Within GGA-PBEsol, the step along [011] on the (100) surface of Co (Fm-3m) (unreconstructed, one layer high, from the vicinal (3 -1 1) surface with terraces 3.7 Å wide, for the Co atom with 7 neighbours within 2.94 Å) is found to have an outward displacement from the bulk position normal to the vicinal surface of -0.11 Å, an average bond length change relative to bulk of -2.1 %, an occupied d-band center relative to the Fermi level of -2.06 eV and an on-site magnetic moment m of 1.83 μB.
a Cu3Sn(100) slab (Pmmn, #59) (D0a structure, axes b < c < a, 16.4 Å slab, relaxed in the 1×1 cell, cut between atomic planes 1.35 Å apart, with Cu and Sn outermost on one side and Cu on the other, on the side cut with Cu and Sn outermost, for the Cu atom 0.29 Å below the outermost atom) was studied in r²SCAN, where its outward displacement from the ideal bulk position equals -0.19 Å, its lateral displacement relative to the bulk-terminated position equals 0.22 Å, its partial charge from Bader analysis equals -0.08 e and its closest Cu-Sn contact equals 2.567 Å.
Within r²SCAN, a TiSi(101) slab (Pnma, #62) (FeB-type structure, axes b < c < a, 15.8 Å slab, relaxed in the 1×1 cell, cut between atomic planes 0.38 Å apart, with Ti outermost on both sides, for the outermost Si atom) (remark: r2SCAN probably overstates the clean faces' magnetism) is found to have an outward displacement from the ideal bulk position of 1.55 Å, a lateral displacement relative to the bulk-terminated position of 2.14 Å, a partial charge from Bader analysis of -0.84 e and a closest Si–Si separation of 2.315 Å.
Within r²SCAN, a HfSi2(100) slab (Cmcm, #63) (C49, c < a < b, 16.5 Å slab, 1×1 in-plane cell, relaxed, split within one atomic plane, 1 Hf plus 1 Si per cell outermost on one side and 1 Hf plus 3 Si on the other, side with 1 Hf plus 3 Si per cell outermost, Hf lying 1.16 Å under the outermost atom) (remark: r2SCAN probably overstates the clean faces' magnetism) is found to have an outward displacement from the ideal bulk position of -0.26 Å, a lateral displacement relative to the bulk-terminated position of 0.05 Å, a partial charge from Bader analysis of 1.34 e, a closest Hf-Si contact of 2.606 Å and an on-site magnetic moment m of 0.01 μB.
Within GGA-PBEsol, a kink in the [1-10]-oriented step on the (110) surface of Rh (Fm-3m, #225) (kinked (10 11 -2) surface without reconstruction, kink separation 10.7 Å, terraces of width 9.9 Å, 8-coordinate rhodium atom counting bonds up to 3.20 Å) is found to have an outward displacement from the bulk position normal to the vicinal surface of -0.07 Å, an average bond length change relative to bulk of -1.3 % and an occupied d-band center relative to the Fermi level of -2.50 eV.
a SnS2(10-10) slab (P-3m1, #164) (1T polytype, 15.9 Å slab, relaxed in the 1×1 cell, cut between atomic planes 1.06 Å apart, with S outermost on both sides, for the S atom 2.32 Å below the outermost atom) was studied in r2SCAN+rVV10, where its outward displacement from the ideal bulk position equals 0.07 Å, its lateral displacement relative to the bulk-terminated position equals 0.12 Å, its partial charge from Bader analysis equals -0.82 e and its closest S-Sn contact equals 2.557 Å.
a BeO(0001) slab (P63mc, #186) (wurtzite, 21.9 Å slab relaxed in a 1×1 surface cell, cleaved between planes 1.65 Å apart, Be-terminated face (opposite face O-terminated), outermost Be atom) was studied in r²SCAN (remark: may depend on the slab's thickness), where its outward displacement from the ideal bulk position equals 0.01 Å, its lateral displacement relative to the bulk-terminated position equals 0.00 Å, its partial charge from Bader analysis equals 1.61 e, its closest Be-O contact equals 1.626 Å and its on-site magnetic moment m equals 0.00 μB.
The open step along [11-2] on the N-ended (111) surface of TiN (Fm-3m) (unreconstructed, one layer high, from the vicinal (243) surface with terraces 8.9 Å wide, second lowest-energy edge termination in PBEsol at midway chemical potentials, whose least coordinated atom is N with 2 neighbours, stoichiometric, for the N atom with 5 neighbours within 2.53 Å) was studied in GGA-PBEsol, where its outward displacement from the bulk position normal to the vicinal surface equals -0.16 Å and its average bond length change relative to bulk equals 0.5 %.
Within r²SCAN, a VC(100) slab (Fm-3m, #225) (16.6 Å thick slab, relaxed (1×1) surface cell, cleaved between planes 2.07 Å apart, both surfaces terminated by V and C, V atom 0.18 Å below the topmost atom) is found to have an outward displacement from the ideal bulk position of -0.14 Å, a lateral displacement relative to the bulk-terminated position of 0.00 Å, a partial charge from Bader analysis of 1.57 e and a closest V-C contact of 1.918 Å.